First-principles data

DFT-PBE run on NaCl-type FeN (remark: not the ground state) finished: mass density = 6.927 g/cm3, nearest-neighbor distance averaged over all atoms = 2.031 Å, cell parameter a = 4.061 Å, Fe-site bond length averaged over the 6 nearest neighbours = 2.031 Å
DFT-PBE run on Ti₄GeSi in P6̄m2, no. 187 finished: mass density = 5.228 g/cm3, nearest-neighbor distance averaged over all atoms = 2.603 Å, cell parameter a = 4.475 Å, length of lattice vector c = 5.352 Å, mean first-shell distance at the Ti site = 2.833 Å
DFT-PBE run on Pb₂ZnS₂Te in I4mm, no. 107 finished: mass density = 6.397 g/cm3, nearest-neighbor distance averaged over all atoms = 2.741 Å, cell parameter a = 4.075 Å, length of lattice vector c = 20.99 Å, mean first-shell distance at the Zn site = 2.287 Å
DFT-PBEsol run on Ti₄VC₅ in R3̄m, no. 166 finished: mass density = 5.213 g/cm3, nearest-neighbor distance averaged over all atoms = 2.120 Å, cell parameter a = 3.009 Å, length of lattice vector c = 36.86 Å, Ti-site bond length averaged over the 6 nearest neighbours = 2.138 Å